- InSiTe₃ (P3̄1m), +1.6% isotropic strain within the (0001) plane: MACE-MPA-0+D3(BJ) (machine-learned potential) (remark: without LO-TO splitting) maximum zone-center phonon frequency (no LO-TO splitting) 488 cm⁻¹